Computed values

the transition state in the aqueous cleavage of the Si-O bond of Si(CH3)3-OSi(OH)3 (a cluster model of a silylated oxide or low-k film) by water (helped by H2PO4⁻) (3 further explicit waters, etchant at 1 mol/L, direct path with no adduct; at this point: Si-O forms, Si-O breaks and 4 H transfers) was studied in B3LYP-D4/C-PCM, where its Si–O distance to the leaving group equals 2.369 Å, its absolute value of the imaginary frequency equals 75 1/cm, its length of the forming Si–O bond equals 1.892 Å and its angle of the bond being formed to the leaving-group bond equals 176 °.
an unsupported (-111) nanosheet comprising 5 cationic layers of m-HfO₂ (P21/c) (adsorbate density 1 H₂O/44 Å² on each face) was studied in r²SCAN+rVV10 (remark: not checked against measurements; sensitive to the arrangement of H), where its absolute difference in E_vac between the top and bottom surfaces equals 0.00 eV and its change in ionization potential relative to the bare film (from the bulk VBM, averaged over both surfaces) equals -0.83 eV.
Interstitial Ag in α-quartz SiO2 (space group P3221) (net spin 1 μB at charge 0 and 0 μB at charge -1, in a metastable form at charge 0) was studied in DFT-r2SCAN (remark: one charge is never the lowest (negative U); such energies were too low in their lab check), where its vertical PL energy, conduction band electron captured by the defect at q = 0 equals 2.42 eV, its vertical absorption energy for exciting an electron from the defect at charge -1 to the conduction band equals 4.54 eV, its vertical emission energy for radiative capture of a hole by the defect in charge state -1 equals 2.07 eV and its vertical optical ionization energy, hole to the valence band, initial charge state 0 equals 4.19 eV.
Within RPBE//r²SCAN+rVV10, the reaction BH3(g) + H* → BH2* + H2(g) (exchange with a surface group; the two bonds swap partners) at a surface Si atom that is rebonded to a step on hydrogen-passivated silicon (001) 2×1 surface having SB steps with rebonded edge atoms (A = 4.73 nm² per surface cell) (remark: not checked against measurements; a higher saddle may lie on the way; the saddle covers only a later part of the step) is found to have an activation energy with respect to the adsorbed reactant of 0.58 eV and a relative energy of the transition state (zero = separated reactants) of 0.09 eV.
hydrogen interstitial in a-InGaZnO₄ (mean value over the sites) was studied in DD-PBE0 (remark: a learned potential made the glass; not checked against measurements; only 19 of 64 sites gave a value; in r2SCAN it would probably ionise first at some sites; a larger cell would probably lower r2SCAN's barrier at most sites), where its easiest single-hop barrier for conversion of metal-bound hydrogen to hydroxyl, charge state -1 equals 1.29 eV.
Within r²SCAN + Boltzmann transport with a constant mean free path, Li2AgSn (space group Fm-3m) (r2SCAN structure) (remark: this method missed its lab check; the lattice has imaginary phonons at 295 K in one or more functionals) is found to have an ordinary RH at 295 K (low-field limit, negative if electron-like) of 0.691 ×10⁻¹⁰ m³/C.
B at the Σ3 (112)[1-10] symmetric tilt grain boundary (coherent twin) in bcc Mo (interstitial, 2.74 solute atoms per nm²) was studied in r²SCAN + Landauer transport (remark: this method missed its lab check on pure metals' clean boundaries; may not be converged), where its impurity-induced excess boundary resistance (resistance × area) equals 0.087 fΩ m², its resistance-area product equals 0.747 fΩ m², its mean electron reflection probability equals 47.3 % and its area-normalized Landauer conductance equals 0.6325 ×10¹⁵ S/m².
Within harmonic transition-state theory on RPBE//rev-vdW-DF2, the reaction Al(acac)(CH3)2* → Al(acac)(CH3)* + CH3* on Rh(211) (acac: acetylacetonate) (remark: an earlier saddle may be higher) is found to have a log10 kb (s⁻¹ per site, unit coverages) at 300 °C of 2.6 and a log10 of the reaction probability per gas-surface collision at 300 °C of -8.5.
The 8 Ga atoms in amorphous mixed oxide of indium, gallium and zinc in the atomic proportions 5:1:3 (defect-free, melt-quenched sample 4) was studied in DFT-r2SCAN (remark: not checked against measurements; a learned potential made the glass), where its initial-state contribution to the gallium 1s binding-energy shift, averaged over the 6 atoms bonded to 4 O and referenced to the average of all gallium atoms equals 0.02 eV.
Germanium atoms randomly occupying silicon lattice sites in cubic CoSi (space group P2₁3, no. 198) (12.0 defects per 100 lattice sites, i.e. 24% of the Si sublattice) was studied in DFT-PBEsol, where its N(EF) equals 0.19 states/(eV atom).
Within r²SCAN with HSE06 band edges, Si in an interstitial position (Siᵢ) in polar orthorhombic ZrO₂ (remark: a lower state may be missing) is found to have an E_ZPL (hole capture, initial charge +2) of 3.48 eV, a reorganization energy for hole capture by the q = +2 defect of 1.39 eV, a mean phonon energy Eph for capture of a hole by the +2 charge state of 68 meV, a lower limit of the Huang-Rhys parameter for hole capture at q = +2 of 20.4, a classical NMP hole-capture barrier (initial charge state +2) of 0.79 eV and a free-to-bound emission linewidth at 300 K (hole capture in charge state +2) of 0.78 eV.
cleavage of the Te(CF₃)–CF₃ bond in gas-phase Te(CF₃)₂ was studied in ωB97M-V//ωB97X-D3(BJ) (remark: not checked against measurements), where its BDE(0 K) equals 2.19 eV.
an extra O atom in amorphous Al60Ti40 (in one cell, at the highest saddle of the easiest endless path, with nearby atoms Al 1.83, Ti 1.91, Ti 1.98, Al 2.00 Å away, without zero-point energy) was studied in RPBE on rescaled r²SCAN geometries (remark: not checked against measurements; for H in metallic glasses such barriers are mostly above the measured ones; a learned potential made the glass), where its permeation activation energy EP per atom relative to O₂ gas in its triplet state equals -2.44 eV and its diffusion energy barrier equals 1.87 eV.
Within ωB97M-V//ωB97X-D3(BJ), the gas-phase dissociative ionization e⁻ + BiOF → BiO⁺ + F + 2 e⁻ (remark: not checked against measurements) is found to have a 0 K thermochemical limit for the reaction of 12.14 eV.
Within r²SCAN+rVV10, the ligand transfer F* + Zn(CH3)2 → CH3* + ZnF(CH3), which hands CH3 to a top Al atom (originally bonded to 6 F) on 6-coordinate surface site on α-AlF₃(01-12) (surface area of 1.92 nm² per cell) (remark: the saddle may be that of another motion) is found to have an atomic charge of the reacting Al atom at the transition state from Bader analysis of 2.63 e, an atomic charge of the reacting F atom at the transition state from Bader analysis of -0.81 e, an atomic charge of the reacting Zn atom at the transition state from Bader analysis of 1.01 e and an atomic charge of the reacting C atom at the transition state from Bader analysis of -0.83 e.
One H2 molecule in OSG (SiCOH) with a Si-CH₂-Si to Si-O-Si ratio of 1:3 (Si₃₂C₁₆O₄₈H₃₂ cell) (TS at the bottleneck of a single cell, center 1.87 Å from the nearest atom of the guest-free glass, closest contact d(H···H) = 1.93 Å) was studied in r²SCAN+rVV10 (remark: the glass is a bond-switching model), where its Bader charge q_mol of the molecule equals 0.00 e, its intramolecular bond distance equals 0.743 Å, its max. glass-atom displacement equals 0.28 Å and its ΔE_strain of the amorphous host equals 0.03 eV.